DFT results

Q: What does ωB97M-V//ωB97X-D3(BJ) give for the gas-phase ion-pair formation e⁻ + GaMe(CF3) → Ga(CF3)⁺ + CH3⁻ + e⁻ (remark: not checked against measurements)?
A: The thermochemical onset at 0 K is 9.75 eV.

Q: What does ωB97M-V//ωB97X-D3(BJ) give for the gas-phase dissociative electron attachment e⁻ + BCl2(OPh) → BCl2⁻ + OPh (remark: not checked against measurements)?
A: The thermochemical onset at 0 K is 3.57 eV.

Q: What does PBE0-D3(BJ)//ωB97X-D3(BJ) give for the gas-phase dissociative ionization e⁻ + SnOCl2 → SnCl2⁺ + O + 2 e⁻ (remark: not checked against measurements)?
A: The thermochemical onset at 0 K is 12.02 eV.

Task: estimate the CCSD(T)//ωB97X-D3(BJ) result for the gas-phase ion-pair formation e⁻ + ScCl2(OEt) → ScCl2⁻ + OEt⁺ (rearranged) + e⁻ (remark: not checked against measurements; spin-contaminated).
Answer: thermochemical onset at 0 K 10.08 eV

Q: What does ωB97M-V//ωB97X-D3(BJ) give for the gas-phase dissociative electron attachment e⁻ + TiCp(OH) → Ti(OH) + Cp⁻ (remark: not checked against measurements; a ground state's spin is unsure)?
A: The thermochemical onset at 0 K is 2.75 eV.

Task: estimate the r2SCAN-D4//ωB97X-D3(BJ) result for the gas-phase ion-pair formation e⁻ + SeEtF → SeF⁻ + C2H5⁺ + e⁻ (remark: not checked against measurements).
Answer: thermochemical onset at 0 K 8.63 eV

Task: estimate the ωB97M-V//ωB97X-D3(BJ) result for the gas-phase dissociative ionization e⁻ + InHMe2 → InHMe + CH3⁺ + 2 e⁻ (remark: not checked against measurements).
Answer: thermochemical onset at 0 K 12.49 eV

Task: estimate the CCSD(T)//ωB97X-D3(BJ) result for the dissociative attachment of a free electron to SiF₂Br (gas phase, products SiFBr⁻ and F) (remark: not checked against measurements).
Answer: thermochemical onset at 0 K 3.68 eV

Task: estimate the PBE0-D3(BJ)//ωB97X-D3(BJ) result for the gas-phase ion-pair process e⁻ + HfF(NH₂) → HfF⁺ + NH₂⁻ + e⁻ (remark: not checked against measurements; the spin-orbit correction may lower a closed shell slightly too much).
Answer: thermochemical onset at 0 K 10.90 eV

Q: What does CCSD(T)//ωB97X-D3(BJ) give for the gas-phase ion-pair formation e⁻ + HNEtMe → C2H5⁻ + NHMe⁺ (rearranged) + e⁻ (parent molecule: ethylmethylamine) (remark: not checked against measurements)?
A: The thermochemical onset at 0 K is 9.63 eV.

Task: estimate the B2GP-PLYP-D3(BJ)//ωB97X-D3(BJ) result for the gas-phase dissociative ionization e⁻ + HiPr-fmd → (CH3)2CHNHCHNC(CH3)2 + H⁺ + 2 e⁻ (parent molecule: N,N'-diisopropylformamidine) (remark: this method's mean absolute error is over its lab check's limit).
Answer: thermochemical onset at 0 K 17.17 eV

Task: estimate the PBE0-D3(BJ)//ωB97X-D3(BJ) result for the gas-phase EI fragmentation WO₂Cl + e⁻ → [WOCl]⁺ + O + 2e⁻ (remark: not checked against measurements).
Answer: thermochemical onset at 0 K 15.46 eV

Task: estimate the PBE0-D3(BJ)//ωB97X-D3(BJ) result for the dissociative attachment of a free electron to LaCl₃(AsH₃) (gas phase, products LaCl₂(AsH₃)⁻ and Cl) (remark: not checked against measurements; a ground state's spin is unsure).
Answer: thermochemical onset at 0 K 4.27 eV

Task: estimate the B2GP-PLYP-D3(BJ)//ωB97X-D3(BJ) result for the polar dissociation of an isolated IrHCl molecule to IrH⁺ and Cl⁻ by electron impact (remark: not checked against measurements).
Answer: thermochemical onset at 0 K 8.65 eV

Task: estimate the B2GP-PLYP-D3(BJ)//ωB97X-D3(BJ) result for the gas-phase ion-pair formation e⁻ + MoO2(NEtMe) → MoO2⁻ + NEtMe⁺ (rearranged) + e⁻ (remark: not checked against measurements).
Answer: thermochemical onset at 0 K 7.32 eV

Task: estimate the B2GP-PLYP-D3(BJ)//ωB97X-D3(BJ) result for the gas-phase ion-pair formation e⁻ + YS → Y⁺ + S⁻ + e⁻ (remark: not checked against measurements; a ground state's spin is unsure).
Answer: thermochemical onset at 0 K 9.54 eV

Task: estimate the B2GP-PLYP-D3(BJ)//ωB97X-D3(BJ) result for the gas-phase dissociative electron attachment e⁻ + InMe(SMe) → In(SMe)⁻ + CH3 (remark: not checked against measurements).
Answer: thermochemical onset at 0 K 0.34 eV

Q: What does ωB97M-V//ωB97X-D3(BJ) give for the gas-phase dissociative electron attachment e⁻ + C2F5COF → CF2CFO⁻ + CF3 (parent molecule: pentafluoropropionyl fluoride) (remark: not checked against measurements)?
A: The thermochemical onset at 0 K is 1.58 eV.

Q: What does r2SCAN-D4//ωB97X-D3(BJ) give for the gas-phase dissociative ionization e⁻ + SiH2(OEt) → SiH(OEt) + H⁺ + 2 e⁻ (remark: not checked against measurements)?
A: The thermochemical onset at 0 K is 16.15 eV.

Task: estimate the PBE0-D3(BJ)//ωB97X-D3(BJ) result for the gas-phase dissociative ionization e⁻ + Te(iPr) → Te⁺ + iPr + 2 e⁻ (remark: not checked against measurements; a structure keeps a stray imaginary mode).
Answer: thermochemical onset at 0 K 11.05 eV

Q: What does CCSD(T)//ωB97X-D3(BJ) give for the gas-phase dissociative ionization e⁻ + BaBr → Ba + Br⁺ + 2 e⁻ (remark: not checked against measurements)?
A: The thermochemical onset at 0 K is 15.60 eV.

Q: What does r2SCAN-D4//ωB97X-D3(BJ) give for the gas-phase dissociative ionization e⁻ + SnMe3(CH2Ph) → SnMe2(CH2Ph)⁺ + CH3 + 2 e⁻ (remark: not checked against measurements)?
A: The thermochemical onset at 0 K is 8.74 eV.

Q: What does CCSD(T)//ωB97X-D3(BJ) give for the gas-phase dissociative ionization e⁻ + CH2FCHF → CH2F⁺ + CHF + 2 e⁻ (parent molecule: 1,2-difluoroethyl radical) (remark: not checked against measurements)?
A: The thermochemical onset at 0 K is 12.68 eV.

Q: What does B2GP-PLYP-D3(BJ)//ωB97X-D3(BJ) give for the gas-phase dissociative electron attachment e⁻ + Ga(allyl) → Ga⁻ + allyl (remark: not checked against measurements; an atom's spin-orbit lowering may be too small)?
A: The thermochemical onset at 0 K is 2.15 eV.

Task: estimate the r2SCAN-D4//ωB97X-D3(BJ) result for the gas-phase dissociative ionization e⁻ + GeMe3(iPr) → GeMe2(iPr) + CH3⁺ + 2 e⁻ (remark: not checked against measurements).
Answer: thermochemical onset at 0 K 13.31 eV

Task: estimate the ωB97M-V//ωB97X-D3(BJ) result for the gas-phase dissociative electron attachment e⁻ + SiBr3I → SiBr3 + I⁻ (remark: not checked against measurements).
Answer: thermochemical onset at 0 K 0.01 eV

Task: estimate the B2GP-PLYP-D3(BJ)//ωB97X-D3(BJ) result for the gas-phase dissociative ionization e⁻ + CrOCl → CrO⁺ + Cl + 2 e⁻ (remark: not checked against measurements; spin-contaminated).
Answer: thermochemical onset at 0 K 12.66 eV

Task: estimate the CCSD(T)//ωB97X-D3(BJ) result for electron-impact production of Cl⁺ from gaseous CoCl with neutral Co and 2 free electrons in the final state (remark: not checked against measurements; spin-contaminated).
Answer: thermochemical onset at 0 K 16.85 eV

Task: estimate the PBE0-D3(BJ)//ωB97X-D3(BJ) result for dissociative electron capture by gaseous MoBr₂(CO) to form the MoBr₂⁻ anion and neutral CO (remark: not checked against measurements).
Answer: thermochemical onset at 0 K -1.34 eV

Task: estimate the B2GP-PLYP-D3(BJ)//ωB97X-D3(BJ) result for the gas-phase dissociative ionization e⁻ + Si(NMe2)3(OEt) → Si(NMe2)2(OEt)⁺ + NMe2 + 2 e⁻ (remark: not checked against measurements).
Answer: thermochemical onset at 0 K 9.40 eV

Task: estimate the B2GP-PLYP-D3(BJ)//ωB97X-D3(BJ) result for the gas-phase dissociative ionization e⁻ + InCl2(NC4H8) → InCl(NC4H8)⁺ (as loosely held pieces) + Cl + 2 e⁻ (ligand: pyrrolidino) (remark: not checked against measurements).
Answer: thermochemical onset at 0 K 8.45 eV

Q: What does ωB97M-V//ωB97X-D3(BJ) give for the ionizing collision of an electron with a free HfH₂F₂ molecule producing HfH₂F + F⁺ + 2e (remark: not checked against measurements; a structure keeps a stray imaginary mode)?
A: The thermochemical onset at 0 K is 24.68 eV.